Calculated properties

Al1 Ga1 In2 O6 (P-6m2) by DFT-LDA (remark: without LO-TO splitting) => highest zone-center phonon frequency 737 cm⁻¹
Cl1 Cs1 Ge1 I2 (P4/mmm) by GW (G₀W₀@PBE) => calculated band gap 0.71 eV